DFT results

formula & space group & method & transverse acoustic velocity v_T in polycrystalline form [km/s] & θ_D from elastic constants [K] \\
\hline
ordered BaSe0.25S0.75 & Pm-3m & PBEsol+D3 & 2.337 & 243.0 \\
Zn6WTeN8 & Pm & PET-OMat-S (machine-learned potential) & 3.136 & 445.3 \\
luzonite-type InGa3P4 & P-43m & PBEsol+D3 & 3.181 & 380.2 \\
ordered GaAs0.75P0.25 & P-43m & PBE+D3 & 3.035 & 353.2 \\